* a 5-atom Sb cluster on a free monolayer of MoS2, with one top S in 16 missing, unreacted with the surface: PBEsol (remark: the same calculation in r2SCAN+rVV10 missed its lab check; only one of the forms has an atom in the vacancy; the flat form isn't level) energy of the heaped or upright form less the flat-lying form -2.95 eV
* a 3-atom Cu cluster on TiN(111), with a full layer of O in the places of the next N, unreacted with the surface: PBEsol (remark: the same calculation in r2SCAN+rVV10 missed its lab check; an idealized termination) energy of the heaped or upright form less the flat-lying form -0.19 eV
* a 4-atom W cluster on bare θ-TaN(0001), ending in Ta, unreacted with the surface: RPBE (remark: the same calculation in r2SCAN+rVV10 missed its lab check) energy of the heaped or upright form less the flat-lying form 1.46 eV
* Ta_4 cluster on the bare buckled-dimer Si(100) surface in its p(2×2) cell, unreacted with the surface: HSE06+D3(BJ)//r²SCAN+rVV10 (remark: the same calculation in r2SCAN+rVV10 missed its lab check; an atom lies within the surface; may include a change of the surface itself; the program warned about an electronic state; the flat form isn't level) energy of the heaped or upright form less the flat-lying form 2.21 eV